{"formula": "Hf3C2Si", "sg": "P63/mmc", "case": "Mo substituting for Hf (3-fold site), 1 in 18", "xc": "DFT-PBEsol", "mean density of states in a window of roughly ±0.4 eV centred on EF [states/eV per atom]": 0.286}
{"formula": "Y4N3", "sg": "I4/mmm", "xc": "DFT (r2SCAN)", "mean density of states in a window of roughly ±0.4 eV centred on EF [states/eV per atom]": 0.332}
{"formula": "La5SnGe2", "sg": "Fmmm", "xc": "DFT (LDA)", "mean density of states in a window of roughly ±0.4 eV centred on EF [states/eV per atom]": 1.156}
{"formula": "VPd14Ga", "sg": "P4/mmm", "case": "neutral Pd vacancy (site 3 of 5), 32-atom cell", "xc": "vdW-DF-cx", "mean density of states in a window of roughly ±0.4 eV centred on EF [states/eV per atom]": 1.181, "degree of spin polarisation around EF [%]": 12.16, "total spin magnetic moment of the cell [μ_B]": 1.651, "highest spin moment of any atom [μ_B]": 0.957}
{"formula": "VW3C4", "sg": "Fmm2", "xc": "r2SCAN-L", "mean density of states in a window of roughly ±0.4 eV centred on EF [states/eV per atom]": 0.463}
{"formula": "Hf2TiNi4Ge4", "sg": "Immm", "case": "neutral Ti on the Ni site, cell size N_atoms = 33", "xc": "DFT (r2SCAN)", "mean density of states in a window of roughly ±0.4 eV centred on EF [states/eV per atom]": 0.513}
{"formula": "ordered ScCu2Al2.5Ga0.5", "sg": "Cmmm", "xc": "mBEEF", "mean density of states in a window of roughly ±0.4 eV centred on EF [states/eV per atom]": 0.289}
{"formula": "Nb2MoZn", "sg": "P4/mmm", "case": "Cu-for-Zn substitution, 25% Cu doping", "xc": "DFT-PBEsol", "mean density of states in a window of roughly ±0.4 eV centred on EF [states/eV per atom]": 0.595}
{"formula": "ZrIn6", "sg": "Fm-3m", "case": "neutral interstitial H atom, cell size N_atoms = 28", "xc": "WC", "mean density of states in a window of roughly ±0.4 eV centred on EF [states/eV per atom]": 0.526}
{"formula": "Au8Al", "sg": "C2/m", "xc": "DFT-PBEsol", "mean density of states in a window of roughly ±0.4 eV centred on EF [states/eV per atom]": 0.312}
{"formula": "Hf2MoPd", "sg": "Fm-3m", "case": "neutral Hf on the Mo site, cell size N_atoms = 32", "xc": "AM05", "mean density of states in a window of roughly ±0.4 eV centred on EF [states/eV per atom]": 0.648}
{"formula": "PuCl3", "sg": "P63/m", "case": "Ti-for-Pu substitution, 1 out of 6", "xc": "PBEsol+SOC", "remark": "doubtful", "mean density of states in a window of roughly ±0.4 eV centred on EF [states/eV per atom]": 1.310}
{"formula": "CaIn2SnTe4", "sg": "P2/m", "case": "neutral Te interstitial, 32-atom cell", "xc": "hybrid DFT (HSE06)", "mean density of states in a window of roughly ±0.4 eV centred on EF [states/eV per atom]": 0.324}
{"formula": "ScNiAl", "sg": "P31m", "case": "Ga-for-Al substitution, 1 out of 9", "xc": "r2SCAN+SOC", "remark": "doubtful: this method may have relaxed the cell to another structure than the given one", "mean density of states in a window of roughly ±0.4 eV centred on EF [states/eV per atom]": 0.654}
{"formula": "TiNb3B4", "sg": "Pmm2", "xc": "OFR2", "mean density of states in a window of roughly ±0.4 eV centred on EF [states/eV per atom]": 0.290}
{"formula": "L12 PtCu3", "case": "Nb-for-Pt substitution, 1 out of 8", "xc": "DFT (r2SCAN)", "remark": "doubtful: the average over energy may be far from the value at the Fermi level itself, and can even change the other way", "mean density of states in a window of roughly ±0.4 eV centred on EF [states/eV per atom]": 0.446}
{"formula": "PdCo3SiGe3", "sg": "Cm", "case": "Pt-for-Pd substitution, 1 out of 4", "xc": "optB88-vdW", "mean density of states in a window of roughly ±0.4 eV centred on EF [states/eV per atom]": 0.578}
{"formula": "HfPd9Sn2", "sg": "P4/mmm", "case": "Bi substituting for Sn, 1 in 4", "xc": "DFT-PBEsol", "mean density of states in a window of roughly ±0.4 eV centred on EF [states/eV per atom]": 0.256}
{"formula": "Heusler FeCo2Ge", "sg": "Fm-3m", "case": "Cr substituting for Co, 1 in 16", "xc": "r2SCAN+rVV10", "remark": "doubtful", "mean density of states in a window of roughly ±0.4 eV centred on EF [states/eV per atom]": 0.246, "degree of spin polarisation around EF [%]": 45.68, "total spin magnetic moment of the cell [μ_B]": 45, "highest spin moment of any atom [μ_B]": 3.145}
{"formula": "Mg3Y4Co2", "sg": "P2/m", "xc": "optB88-vdW", "mean density of states in a window of roughly ±0.4 eV centred on EF [states/eV per atom]": 0.929}
{"formula": "CaMg4Au2", "sg": "P42/mnm", "case": "Sr-for-Ca substitution, 1 out of 4", "xc": "r2SCAN+SOC", "mean density of states in a window of roughly ±0.4 eV centred on EF [states/eV per atom]": 0.390}
{"formula": "BaCaPdAg", "sg": "C2", "xc": "DFT (LDA)", "mean density of states in a window of roughly ±0.4 eV centred on EF [states/eV per atom]": 0.502}
{"formula": "Ta3B4", "sg": "Immm", "case": "O-for-B substitution (9-fold site), 1 out of 20", "xc": "hybrid DFT (HSE06)", "mean density of states in a window of roughly ±0.4 eV centred on EF [states/eV per atom]": 0.219}
{"formula": "delta′-NbN", "case": "B-for-N substitution, 1 out of 18", "xc": "DFT-PBEsol", "mean density of states in a window of roughly ±0.4 eV centred on EF [states/eV per atom]": 0.265}
{"formula": "NpNi2Si2", "sg": "I4/mmm", "case": "neutral Ni vacancy, 40-atom cell", "xc": "DFT-PBEsol", "mean density of states in a window of roughly ±0.4 eV centred on EF [states/eV per atom]": 1.685, "total spin magnetic moment of the cell [μ_B]": 0.000, "highest spin moment of any atom [μ_B]": 3.190}
{"formula": "RhPd3Te6", "sg": "R3", "case": "Fe-for-Pd substitution (site 2 of 3), 1 out of 12", "xc": "DFT-PBEsol", "remark": "doubtful", "mean density of states in a window of roughly ±0.4 eV centred on EF [states/eV per atom]": 0.527}
{"formula": "TiNbSi4", "sg": "C2/m", "case": "neutral Nb-site vacancy, cell size N_atoms = 36", "xc": "WC", "mean density of states in a window of roughly ±0.4 eV centred on EF [states/eV per atom]": 0.333}
{"formula": "Fe3Al2Ge", "sg": "P63/mmc", "xc": "DFT (r2SCAN)", "mean density of states in a window of roughly ±0.4 eV centred on EF [states/eV per atom]": 0.467, "degree of spin polarisation around EF [%]": -16.05, "highest spin moment of any atom [μ_B]": 2.094}
{"formula": "Ti4SiC2Sb", "sg": "P-6m2", "case": "neutral Sb on the Ti site (site 1 of 2), cell size N_atoms = 32", "xc": "DFT (r2SCAN)", "mean density of states in a window of roughly ±0.4 eV centred on EF [states/eV per atom]": 0.492}
{"formula": "Sr2Pd4SnSb3", "sg": "P-4m2", "xc": "DFT (r2SCAN)", "mean density of states in a window of roughly ±0.4 eV centred on EF [states/eV per atom]": 0.457}
{"formula": "AgAl6", "sg": "I4/mmm", "case": "neutral Al-site vacancy (site 3 of 3), cell size N_atoms = 35", "xc": "LAK", "mean density of states in a window of roughly ±0.4 eV centred on EF [states/eV per atom]": 0.319}
{"formula": "LaFeAl11", "sg": "P-1", "case": "neutral Al-site vacancy (next to 12 Al, 1 Fe and 1 La), cell size N_atoms = 26", "xc": "DFT (LDA)", "mean density of states in a window of roughly ±0.4 eV centred on EF [states/eV per atom]": 0.473}